Calculated properties

an adlayer of CH3CH(CH2)CH3 on Al/Ni-terminated NiAl(110), 0.94 nm² cell by rev-vdW-DF2 (remark: the surface itself rearranges; at best metastable in rev-vdW-DF2; a forced packing, past saturation) -> work function for an areal density of 7.5 adsorbates per nm² 3.94 eV, Bader net charge per adsorbed species (mean) at 7.5/nm² -0.63 e